Simulation summary

[ωB97M-V//ωB97X-D3(BJ)] gas-phase dissociative electron attachment e⁻ + n-C3F7OCF=CF2 → n-C3F7⁻ + CF2CFO, parent molecule: perfluoro(propyl vinyl ether) (remark: not checked against measurements): thermochemical threshold energy at 0 K = 0.13 eV
[ωB97M-V//ωB97X-D3(BJ)] gas-phase dissociative electron attachment e⁻ + SiCl2(OMe) → SiCl(OMe) + Cl⁻ (remark: not checked against measurements): thermochemical threshold energy at 0 K = -1.03 eV
[ωB97M-V//ωB97X-D3(BJ)] gas-phase dissociative ionization e⁻ + Mg(NEt2)(OH) → Mg(NEt2) + OH⁺ + 2 e⁻ (remark: not checked against measurements): thermochemical threshold energy at 0 K = 17.77 eV
[PBE0-D3(BJ)//ωB97X-D3(BJ)] O⁻ + RuH⁺ ion-pair channel of gas-phase Ru(O)H under electron impact (remark: not checked against measurements; a ground state's spin is unsure): thermochemical threshold energy at 0 K = 11.69 eV
[ωB97M-V//ωB97X-D3(BJ)] dissociative electron ionisation of isolated Ni(PF3)2 (products: Ni(PF3), PF3⁺, 2 e⁻) (remark: not checked against measurements): thermochemical threshold energy at 0 K = 12.93 eV
[B2GP-PLYP-D3(BJ)//ωB97X-D3(BJ)] gas-phase dissociative ionization e⁻ + SiH(NHMe) → Si(NHMe) + H⁺ + 2 e⁻ (remark: not checked against measurements): thermochemical threshold energy at 0 K = 16.70 eV
[CCSD(T)//ωB97X-D3(BJ)] Cl atom elimination from GeCl2(OH) upon gas-phase electron capture to leave the GeCl(OH)⁻ anion (remark: not checked against measurements): thermochemical threshold energy at 0 K = 1.00 eV
[CCSD(T)//ωB97X-D3(BJ)] the gas-phase dissociative electron attachment e⁻ + MoFCl4 → MoFCl3 + Cl⁻ (remark: not checked against measurements; some of this molecule's thresholds have a large triples correction): thermochemical threshold energy at 0 K = -1.44 eV
[PBE0-D3(BJ)//ωB97X-D3(BJ)] gas-phase dissociative electron attachment e⁻ + Zr(SiH3)(OMe)3 → Zr(SiH3)(OMe)2 + OCH3⁻ (remark: not checked against measurements): thermochemical threshold energy at 0 K = 3.58 eV
[CCSD(T)//ωB97X-D3(BJ)] gas-phase dissociative ionization e⁻ + CH2=C=O → CHCO⁺ + H + 2 e⁻, parent molecule: ketene: thermochemical threshold energy at 0 K = 14.44 eV
[CCSD(T)//ωB97X-D3(BJ)] the gas-phase dissociative ionization e⁻ + BH3(thf) → BH3 + THF⁺ + 2 e⁻, thf: tetrahydrofuran (remark: not checked against measurements): thermochemical threshold energy at 0 K = 10.27 eV
[ωB97M-V//ωB97X-D3(BJ)] H atom elimination from GeH3Br upon gas-phase electron capture to leave the GeH2Br⁻ anion (remark: not checked against measurements): thermochemical threshold energy at 0 K = 1.02 eV
[CCSD(T)//ωB97X-D3(BJ)] F⁻ + CF2CFCF⁺ ion-pair channel of gas-phase CF2CFCF2 under electron impact, parent molecule: pentafluoroallyl radical (remark: not checked against measurements): thermochemical threshold energy at 0 K = 10.07 eV
[r²SCAN-D4//ωB97X-D3(BJ)] dissociative electron ionisation of isolated IrCl(CO) (products: IrCl, CO⁺, 2 e⁻) (remark: not checked against measurements): thermochemical threshold energy at 0 K = 16.78 eV
[B2GP-PLYP-D3(BJ)//ωB97X-D3(BJ)] the gas-phase ion-pair formation e⁻ + RuH3 → RuH2⁺ (rearranged) + H⁻ + e⁻ (remark: not checked against measurements): thermochemical threshold energy at 0 K = 9.29 eV
[CCSD(T)//ωB97X-D3(BJ)] dissociation of an isolated NbOCl3 molecule into NbCl3 and O⁻ upon capture of a free electron (remark: not checked against measurements; some of this molecule's thresholds have a large triples correction): thermochemical threshold energy at 0 K = 6.27 eV
[PBE0-D3(BJ)//ωB97X-D3(BJ)] gas-phase dipolar dissociation e⁻ + AuCl(N2) → AuCl⁻ + N2⁺ + e⁻ (remark: not checked against measurements): thermochemical threshold energy at 0 K = 14.91 eV
[r²SCAN-D4//ωB97X-D3(BJ)] the gas-phase dissociative ionization e⁻ + MnH(CO) → Mn(CO)⁺ + H + 2 e⁻ (remark: not checked against measurements): thermochemical threshold energy at 0 K = 9.56 eV
[PBE0-D3(BJ)//ωB97X-D3(BJ)] gas-phase dissociative electron attachment e⁻ + GeMe(NH2)2 → GeMe(NH2)⁻ + NH2 (remark: not checked against measurements): thermochemical threshold energy at 0 K = 1.91 eV
[B2GP-PLYP-D3(BJ)//ωB97X-D3(BJ)] Br atom elimination from NClBr upon gas-phase electron capture to leave the NCl⁻ anion (remark: not checked against measurements): thermochemical threshold energy at 0 K = 0.74 eV
[PBE0-D3(BJ)//ωB97X-D3(BJ)] gas-phase ion-pair formation e⁻ + AlMe3(SMe2) → AlMe2(SMe2)⁺ + CH3⁻ + e⁻ (remark: not checked against measurements): thermochemical threshold energy at 0 K = 8.46 eV
[B2GP-PLYP-D3(BJ)//ωB97X-D3(BJ)] gas-phase dissociative ionization e⁻ + Rh(thd)(CO)2 → Rh(CO)2 + thd⁺ (rearranged) + 2 e⁻, thd: 2,2,6,6-tetramethyl-3,5-heptanedionato (remark: not checked against measurements): thermochemical threshold energy at 0 K = 10.40 eV
[B2GP-PLYP-D3(BJ)//ωB97X-D3(BJ)] gas-phase ion-pair formation e⁻ + SiH2(OMe)2 → SiH2(OMe)⁺ + OCH3⁻ + e⁻ (remark: not checked against measurements): thermochemical threshold energy at 0 K = 10.45 eV
[r²SCAN-D4//ωB97X-D3(BJ)] gas-phase dissociative electron attachment e⁻ + AuMe(N2) → AuMe⁻ + N2 (remark: not checked against measurements): thermochemical threshold energy at 0 K = 0.08 eV
[PBE0-D3(BJ)//ωB97X-D3(BJ)] dissociative attachment (e + Se(CF3) → CF3⁻ + Se, gas phase) (remark: not checked against measurements): thermochemical threshold energy at 0 K = 1.10 eV
[B2GP-PLYP-D3(BJ)//ωB97X-D3(BJ)] gas-phase dissociative ionization e⁻ + InMe3(CO) → InMe2(CO)⁺ + CH3 + 2 e⁻ (remark: not checked against measurements): thermochemical threshold energy at 0 K = 8.22 eV
[PBE0-D3(BJ)//ωB97X-D3(BJ)] gas-phase dissociative electron attachment e⁻ + MgCp(NHMe) → Mg(NHMe)⁻ + Cp (remark: not checked against measurements): thermochemical threshold energy at 0 K = 2.40 eV
[PBE0-D3(BJ)//ωB97X-D3(BJ)] gas-phase ion-pair formation e⁻ + HfCl2(OiPr) → HfCl(OiPr)⁺ + Cl⁻ + e⁻ (remark: not checked against measurements): thermochemical threshold energy at 0 K = 8.23 eV
[PBE0-D3(BJ)//ωB97X-D3(BJ)] Cl⁻ + ScCl(SH)⁺ ion-pair channel of gas-phase ScCl2(SH) under electron impact (remark: not checked against measurements): thermochemical threshold energy at 0 K = 8.48 eV
[B2GP-PLYP-D3(BJ)//ωB97X-D3(BJ)] gas-phase dipolar dissociation e⁻ + GeF4(PH3) → GeF4⁻ + PH3⁺ + e⁻ (remark: not checked against measurements): thermochemical threshold energy at 0 K = 8.41 eV
[r²SCAN-D4//ωB97X-D3(BJ)] the gas-phase dissociative electron attachment e⁻ + 1-C6H12 → CH2CHCH2CH2⁻ + C2H5, parent molecule: 1-hexene (remark: not checked against measurements): thermochemical threshold energy at 0 K = 3.34 eV
[B2GP-PLYP-D3(BJ)//ωB97X-D3(BJ)] gas-phase ion-pair formation e⁻ + AlMe2(OtBu) → AlMe2⁺ + OtBu⁻ + e⁻ (remark: not checked against measurements): thermochemical threshold energy at 0 K = 9.40 eV